Simulation summary

Calculations on Na2Ge(OH)6 in R-3 with r2SCAN+rVV10 yield a shear modulus μ of 25 GPa and a modulus of elasticity of 62 GPa.
With r2SCAN+rVV10, we obtain for the Li-Ba-Pd compound LiBa2Pd in R3m a shear modulus μ of 7 GPa and a modulus of elasticity of 17 GPa.
Calculations on hexagonal perovskite Ba5Nb4O15 with DFT (r2SCAN) yield a shear modulus μ of 63 GPa and a modulus of elasticity of 161 GPa.
With r2SCAN+rVV10, we obtain for C12H5N18 in P-1 a shear modulus μ of 18 GPa and a modulus of elasticity of 45 GPa.
With r2SCAN+U, we obtain for the strontium vanadium oxide SrV4O9 in P4/n a shear modulus μ of 40 GPa and a modulus of elasticity of 96 GPa.
Calculations on AuIn3O6 in P-1 with r2SCAN+rVV10 yield a shear modulus μ of 64 GPa and a modulus of elasticity of 172 GPa.
With r2SCAN+D4, we obtain for Ge2Te in Cmcm a shear modulus μ of 20 GPa and a modulus of elasticity of 50 GPa.
Calculations on ZrCuSiAs in P4/nmm with DFT (r2SCAN) yield a shear modulus μ of 83 GPa and a modulus of elasticity of 206 GPa.
With r2SCAN+rVV10, we obtain for CsTeSe3 in P2_1/c a shear modulus μ of 9 GPa and a modulus of elasticity of 23 GPa.
Calculations on CuGePS in R3m with DFT (r2SCAN) yield a shear modulus μ of 47 GPa and a modulus of elasticity of 119 GPa.
With DFT-PBEsol, we obtain for the Sr-In compound Sr3In in P6_3/m a shear modulus μ of 9 GPa and a modulus of elasticity of 23 GPa.
With DFT (r2SCAN), we obtain for the Ni-Zn-Al compound NiZnAl4 in I4_1/amd a shear modulus μ of 55 GPa and a modulus of elasticity of 139 GPa.